Computed values

Al2AsBi [P3m1] by LDA (remark: doubtful) -> shear modulus (Hill average) 29.00 GPa, Young's modulus (Hill average) 74.49 GPa, elastic constant C11 98.21 GPa, elastic constant C12 45.20 GPa, elastic constant C13 27.21 GPa, elastic constant C33 121.9 GPa
FeCo2NiB2 [Fmm2], -3% equibiaxial strain in (100) by TPSS -> volume 8 Å³/atom
NaLiNb2O6 [R3], at 1.5 GPa by GGA-PBEsol -> change in volume -1.353 %
MgPbBi2 [P4/mmm], -2.4% equibiaxial strain in (001) by LDA (remark: doubtful) -> energy relative to the unstrained cell 6.116 meV/atom
KLaMg2O4 [P4/mmm], -1.5% biaxial strain in the (001) plane by GGA-PBEsol -> calculated smallest direct gap 1.153 eV
WTiO4 [Cmmm] by LAK -> density of states within about 0.2 eV of the Fermi level 0.584 states/eV per atom
polar orthorhombic zirconium dioxide by GGA-PBEsol (remark: doubtful) -> mean electron effective mass 1.82 m_e
MnPTe3 [C2] by rev-vdW-DF2 -> formation energy 0.0 eV/atom
K3SbTe4 [I-43m] by SCAN -> hole mass (harmonic mean over directions) 0.887 m_e
Cd2Fe2O5 [Cc] by PBE+U -> formation energy -1.5 eV/atom
MnPtNi6 [P4/mmm] by MACE-MPA-0 (machine-learned potential) -> shear modulus (Hill average) 92.11 GPa, Young's modulus (Hill average) 238.9 GPa, elastic constant C11 279.1 GPa, elastic constant C12 159.7 GPa, elastic constant C13 155.7 GPa, elastic constant C33 264.2 GPa
hafnium indium carbide MAX phase, +3% equibiaxial strain in (0001) by GGA-PBE -> strain normal to the (0001) plane -1.498 %